DFT results

| crystal | space group | functional | result |
|---|---|---|---|
| Ca2ZrO4 | I4/mmm | HSE06 | mass density 3.886 g/cm3; mean NN distance 2.089 Å; lattice parameter a 4.082 Å; lattice parameter c 12.07 Å; average distance from the Ca site to its 9 nearest neighbors 2.736 Å |
| In3Te2S2 | C2/m | r2SCAN | atomic volume 26.8 Å³/atom |